Calculated properties

Al8As7Sb (F-43m, No. 216), S atom occupying a Sb lattice site, chemically ordered alloy
functional: r²SCAN with HSE06 band edges
remark: this method missed its lab check
highest thermodynamically stable charge state: 1 e
minimum stable charge q_min: 0.00 e